Simulation summary

We ran revPBE+D3(BJ) on Ag2AsKO4(100) surface [#121] (11.8 Å thin film) (remark: doubtful: it includes the strain energy of another functional's geometry) and found that its surface formation energy is 0.65 J/m^2.

When AlAsGa2Sb2(010) surface [#44] (8.6 Å thin film) is calculated with PBE, the surface formation energy is 0.49 J/m^2.

We ran RPBE on As2Ga3Sb(11-20) surface [#156] (6.2 Å thin film) and found that its surface formation energy is 0.43 J/m^2.

When ordered Zr0.5Ti0.5N(11-20) surface [#187] (9.1 Å thin film) is calculated with PBEsol, the surface formation energy is 2.78 J/m^2.

We ran LDA on Al2As5Ga2In(11-20) surface [#160] (6.1 Å thin film) (remark: doubtful: it includes the strain energy of another functional's geometry) and found that its surface formation energy is 0.82 J/m^2.

When ordered W0.5Mo0.5Si2(100) surface [#12] (7.8 Å thin film) is calculated with PET-OMat-S (machine-learned potential), the surface formation energy is 2.18 J/m^2.

We ran PET-OMat-S (machine-learned potential) on CdI2-type NiTe2(10-11) surface (11.1 Å thin film) and found that its surface formation energy is 0.34 J/m^2.

When zinc-blende CdS(110) surface [#216] (12.4 Å thin film) is calculated with r2SCAN (remark: doubtful: it includes the strain energy of another functional's geometry), the surface formation energy is 0.46 J/m^2.